Simulation summary

Q: What does HSE give for Rb2K4SbBi in P-6m2, #187?
A: The enthalpy of formation is -0.41 eV atom⁻¹.

Q: What does optPBE-vdW give for Te substituting for Se in Pd5HgSe in P4/mmm (1 in 4) (remark: doubtful: it includes the strain energy of another functional's geometry)?
A: The ΔE_sub is -0.22 eV.